Computed values

orthorhombic C₆H₃I₃ [P2₁2₁2₁], at 4.5 GPa | rVV10 | minimum optical phonon frequency ω_min at the Γ point (imaginary modes negative): 33.83 cm⁻¹
Ga2PN [Pmc21] | GAM | transverse elastic wave velocity in the polycrystal: 3.796 km s⁻¹ | Debye temperature from elastic constants: 494.5 K
cotunnite HfO₂ [Pnma], +3% (001) biaxial strain | mTASK (remark: doubtful) | mh* (harmonic average over directions): 0.971 m₀
fergusonite LuNbO₄ | r2SCAN+SOC | conduction-band effective mass: 1.80 m₀
TiSn2Se6 [R-3] | OFR2 | computed band-gap energy: 0.0 eV
tetragonal Sc₄RhCo₃ [P4/mmm] | PBEsol | crystallographic density Dx: 6.380 g cm⁻³ | mean distance to the closest neighbouring atom: 2.679 Å | lattice parameter along the a axis: 3.108 Å | length of lattice vector c: 12.38 Å | mean Rh-site bond distance (CN = 8): 2.732 Å
C40 WSi₂, uniaxially strained by +2% along [0001] | PBEsol | energy at which optical absorption first reaches 10 per micrometre: 1.215 eV | reflectance at 589 nm: 54.66 % | real part of the complex refractive index at 589 nm: 5.129 | extinction coefficient κ (λ = 589 nm): 2.772 | real part of the complex refractive index at 193 nm: 2.270 | extinction coefficient κ (λ = 193 nm): 3.670; vs measured: unstrained WSi2 (C11b, I4/mmm): refractive index 1.159 (single crystal, at 193.7 nm, in the basal plane, reflectivity and ellipsometry)
cubic Laves phase UAl₂, uniaxially strained by +2% along [001] | HISS | computed band-gap energy: 0.0 eV; vs measured: unstrained UAl2 (Fd-3m): band gap 0 eV (a metal, no gap)
tetragonal RuNi₆Cu [P4/mmm] | vdW-DF-cx | DOS near EF (about ±0.2 eV): 1.605 states/eV per atom | spin polarisation in the vicinity of the Fermi level: -11.47 % | largest local magnetic moment (spin contribution): 0.241 μ_B
tetragonal Pt₂Si, uniaxially strained by +2% along [110] | HSE06 | DOS near EF (about ±0.2 eV): 0.223 states/eV per atom | ⟨vF⟩: 11.66 10⁵ m/s | strain energy: 7.206 meV per atom | uniaxial stress σ (positive in tension): 7.148 GPa
NiSe2 [C2/m] | r2SCAN | crystallographic density Dx: 6.694 g cm⁻³ | mean distance to the closest neighbouring atom: 2.401 Å | lattice parameter along the a axis: 18.30 Å | unit-cell edge length b: 3.581 Å | length of lattice vector c: 4.922 Å | lattice angle β of the conventional cell: 90.04 deg; vs measured: NiSe2 (pyrite, Pa-3): density 6.72 g/cm³ (powder, 298 K, pycnometry)
orthorhombic BeZn₃Se₂Te₂ [Pmm2] | PBEsol | energy at which optical absorption first reaches 10 per micrometre: 2.510 eV | reflectance at 589 nm: 28.36 % | real part of the complex refractive index at 589 nm: 3.269 | extinction coefficient κ (λ = 589 nm): 0.167 | real part of the complex refractive index at 193 nm: 1.657 | extinction coefficient κ (λ = 193 nm): 2.504
rhombohedral ZnAl₄Sb₄S [R3m] | rSCAN | computed minimum direct band gap: 0.686 eV
tetragonal RhPt₂Cu₄Ni [I4/mmm] | HSE06 | V/N: 13 Å³/atom
tetragonal V₅Ru₃ [P4/mmm] | r2SCAN | elastic tensor component C33: 422.5 GPa | elastic tensor component C44: 94.00 GPa | νH: 0.327 | aggregate compressional wave velocity VP: 6.677 km s⁻¹ | transverse elastic wave velocity in the polycrystal: 3.385 km s⁻¹ | Debye temperature from elastic constants: 477.6 K
NpTe [Pm-3m] | r2SCAN | DOS near EF (about ±0.2 eV): 1.742 states/eV per atom | ⟨vF⟩: 1.020 10⁵ m/s | spin polarisation in the vicinity of the Fermi level: 97.70 % | largest local magnetic moment (spin contribution): 4.418 μ_B